{"formula": "otherwise H-covered Si(001)-2×1", "case": "reaction Cl* + H* → HCl(g) (recombinative desorption) with one atom from each of two neighbouring top atoms that aren't dimerised (SiH-Cl and SiH-H), 2.36 nm² cell", "xc": "transition-state theory on ωB97M-V//r²SCAN+rVV10 with a CCSD(T) cluster correction", "remark": "r2SCAN+rVV10 missed its lab check on barriers; a lower path may exist", "log10 of k in 1/s for the activated step at a temperature of 400 °C": -4.4, "log10 of k in 1/s for the activated step at a temperature of 600 °C": -0.4, "log10 of k in 1/s for the activated step at a temperature of 800 °C": 2.1, "log10 of k in 1/s for the activated step at a temperature of 1000 °C": 3.8}
{"formula": "amorphous SiO2 with 4.1 OH per nm²", "case": "reaction O-H* + (O)2MoCl3* → (O)3MoCl2* + HCl (later ligand exchange; following O-H* + MoCl5 → O-MoCl4* + HCl and then O-H* + O-MoCl4* → (O)2MoCl3* + HCl; the grafted Mo is bonded to two O of the surface), 1.45 nm² cell", "xc": "transition-state theory on rev-vdW-DF2//r²SCAN+rVV10", "remark": "r2SCAN+rVV10 missed its lab check on barriers; one patch of a glass that a learned potential made; the products lie above the transition state", "log10 of k in 1/s for the activated step at a temperature of 100 °C": 3.4, "log10 of k in 1/s for the activated step at a temperature of 200 °C": 5.1, "log10 of k in 1/s for the activated step at a temperature of 300 °C": 6.2, "log10 of k in 1/s for the activated step at a temperature of 400 °C": 7.0}
{"formula": "otherwise clean Si0.5Ge0.5(001)-2×1, strained to the lattice of Si (−2.0%)", "case": "reaction SiH2* → SiH* + H* (decomposition of an adsorbed fragment; the group's H moves to a surface Si atom that is two bonds from its site) bridging the two atoms of one dimer (Si and Si), 2.36 nm² cell", "xc": "transition-state theory on r²SCAN+rVV10", "remark": "this method missed its lab check on barriers; one random arrangement of the alloy", "log10 of k in 1/s for the activated step at a temperature of 400 °C": 4.9, "log10 of k in 1/s for the activated step at a temperature of 600 °C": 6.7, "log10 of k in 1/s for the activated step at a temperature of 800 °C": 7.9, "log10 of k in 1/s for the activated step at a temperature of 1000 °C": 8.7}